First-principles data

1. gas-phase reaction cyclo[CH2CHCHCH2CHCHCHCH] → cyclo[CHCHCHCHCHCHCHCH] + H2: RPBE//PBE0-D3(BJ) (remark: not checked against measurements) enthalpy change for the reaction at 298 K 69.3 kJ mol⁻¹
2. amorphous In-Ga oxide (In:Ga = 1:5), Ga atom (bonded to 4 O; 3.37 Å from the defect) at interstitial H (charge -1; as a hydroxyl; nearest metals Ga at 2.6 Å, Ga at 2.6 Å, Ga at 2.7 Å, Ga at 2.8 Å and Ga at 2.8 Å): HSE06 on r2SCAN geometries (remark: such values missed their lab check; a learned potential made the glass; metals trap two of the electrons, and in HSE06 such forms are almost never as stable as charge +1; includes a lasting rearrangement of the glass) ⁷¹Ga quadrupole coupling constant (C_Q) -9.0 MHz
3. 4H-SiC, interstitial Mo atom (Mo_i), total spin moment of 3 μB in the +3 charge state and 2 μB in the +2 charge state: r²SCAN (remark: the spin is unsure; such values missed their lab check) Franck–Condon relaxation energy in charge state +3 after a vertical transition from charge state +2 0.30 eV, Huang-Rhys parameter for charge state +3, from the relaxed geometry of charge state +2 5.3, effective mode energy in charge state +3, one-dimensional +3/+2 configuration coordinate 46 meV, Franck–Condon relaxation energy in charge state +2 after a vertical transition from charge state +3 0.32 eV, Huang-Rhys parameter for charge state +2, from the relaxed geometry of charge state +3 5.5, effective mode energy in charge state +2, one-dimensional +3/+2 configuration coordinate 48 meV
4. the reaction cyclo[CCHCHCHCHCH]* → cyclo[CCCHCHCHCH]* + H* on Mo/Si-terminated tetragonal MoSi2(110): harmonic transition-state theory on optB88-vdW//rev-vdW-DF2 (remark: the same calculation in rev-vdW-DF2 missed its lab check on barriers) log10 of the rate constant of the forward reaction in s⁻¹ at 200 °C 10.7, log10 of the rate constant of the forward reaction in s⁻¹ at 300 °C 11.2, log10 of the rate constant of the forward reaction in s⁻¹ at 400 °C 11.5, log10 k_b (s⁻¹ per site, unit coverages) at 300 °C 7.0
5. TiSi (space group Pnma), randomly distributed substitutional Si on Ti sites, Ti-site fraction 24%, overall site fraction 12.0/100: GGA-PBEsol (remark: the lattice partly rebuilt itself on relaxing) crystallographic density D_x 4.00 g/cm^3, ΔV/V_0 vs. the defect-free crystal with equal site count (uncertainty ≥ 0.5 percentage points) 1.8 %
6. OH-terminated m-HfO2(-111) (terminal OH: 2.3 nm⁻², bridging OH: 2.3 nm⁻²), surface O atom (bonded to H and Hf, and to Hf of the adsorbate; level with the adsorbate-free surface's top heavy atom) beside intact adsorbed Hf(NEtMe)4, surface coverage 0.76 nm⁻²: r2SCAN ΔSCF on r2SCAN+rVV10 geometries (remark: its lab check passed, but had no case like this) O 1s XPS binding energy referred to the vacuum level of the surface before adsorption and calibrated to a single measured peak 536.86 eV, O 1s binding energy shift relative to the substrate peak 1.66 eV, O 1s core-level shift excluding final-state screening, relative to the same line of the substrate 0.77 eV, final-state component of the O 1s CLS (referenced to the substrate line) 0.89 eV
7. clean (111) facet of Cu, reaction Ru(EtCp)2 → C14H17Ru* + H* (by C-H scission; Ru(EtCp)2 = bis(ethylcyclopentadienyl)ruthenium) at a full inhibitor layer of butanethiol (bound by BuSH → C4H9S* + ½ H2; 6.1 per nm²), less one molecule per cell,, simulation cell cross-section 1.48 nm²: rev-vdW-DF2//r2SCAN+rVV10 (remark: not checked against measurements) final-state energy with products adsorbed, relative to reactants at infinite separation 1.38 eV
8. gas-phase reaction Ni(Me-amd)2 → Ni(CH3NCNCH3)(Me-amd) + CH3, Me-amd: N,N'-dimethylacetamidinate: a collision-limit estimate on r2SCAN-D4//PBE0-D3(BJ) with Lindemann falloff (remark: not checked against measurements) log₁₀ k_ub (s⁻¹), upper bound at T = 300 °C and p(N2) = 100 Pa -7.1
9. A-La2O3, interstitial H atom (H_i), total spin moment of 0 μB in the +1 charge state and 1 μB in the 0 charge state: r²SCAN (remark: one charge is never the lowest (negative U)) ΔQ (+1/0) 2.52 amu^½ Å, maximum ionic displacement between the +1 and 0 charge states 0.11 Å
10. gaseous GeH4: PBE0-D3(BJ) dipole moment 0.00 D, ε_HOMO -9.63 eV, calculated ε_LUMO − ε_HOMO 9.37 eV, zero-point vibrational energy (ZPVE) 77.8 kJ mol⁻¹, S°(298 K) 217 J/(mol K), harmonic ν̃ of the most intense IR band 2170 1/cm
11. wet-etch step in which HF and H3O⁺ in water jointly break the Si-N bond of the SiBN cluster model Si(OH)3-NHBH2, reactants plus 3 explicit H2O, preformed etchant complex conc. 1 M, associative mechanism: ωB97M-V/SMD//B3LYP-D4 (remark: this method missed its lab check; ωB97M-V's Si-N barriers are far below those from measured etch rates) Gibbs free energy of activation ΔG‡ at 25 °C for the greatest climb from the reactants or any previously reached minimum 61.6 kJ mol⁻¹, log10 of the Eyring rate constant per bond (s⁻¹) at 25 °C and 1 M preassociated etchant 2.0
12. CoSi2(111) without adsorbates, its outer trilayer consisting of one Co plane between two Si planes, C atom (bonded to N and 3 C; C-N 1.49 Å, C-C 1.53 Å) of intact adsorbed SiH2(NHtBu)2, surface coverage 0.91 nm⁻²: r2SCAN ΔSCF on r2SCAN+rVV10 geometries (remark: its lab check passed, but had no case like this; at best metastable, as a reacted form is lower; the hole is probably overscreened in this small cell) carbon 1s electron binding energy below the Fermi level after calibration against a single experimental peak 286.25 eV
13. the aqueous equilibrium [SiF(OH)4]⁻ ⇌ [SiO2F(OH)]²⁻ + H2O + H⁺: r2SCAN-D4/SMD//B3LYP-D4 with no outer waters and a literature proton hydration energy (remark: the same calculation in ωB97M-V/SMD missed its lab check; the method's mean absolute error on like measurements is 4.0 log units) ionisation constant pKa at 25 °C 23.3
14. hcp Ru(10-10) under a thin melt-quenched Al2O3 layer, layer of 49 atoms per nm², mean of 2 samples, cut with its top layer 0.78 Å above the next, 92 Å² surface cell: r²SCAN (remark: a learned potential made the layer) d(Ru–Al), mean over bonds between added atoms and substrate 2.85 Å, d(Ru–O), mean over bonds between added atoms and substrate 2.18 Å
15. anatase TiO2:La,F (2 La replacing Ti, 2 F replacing O, 8-formula-unit cell), minimum-energy configuration among those examined, no residual stress, sp. gr. P-1: DD-PBE0 on r2SCAN+rVV10 geometries (remark: not checked against measurements; the anatase cell is partly reconstructed) calculated E_g 4.18 eV
16. decomposition of surface-bound MoO2I to surface-bound MoO2 and iodine adatom on Mo(110): rev-vdW-DF2 (remark: this method puts whole depositions too far uphill; a bond is so stretched that an adsorbate may be little more than its pieces) reaction energy at infinite separation of the adsorbed species -0.18 eV